First-principles data

Ge4SSe3 in Pm
functional: r2SCAN+rVV10
lattice parameter a: 4.531 Å
b lattice parameter: 3.750 Å
unit cell dimension c: 10.82 Å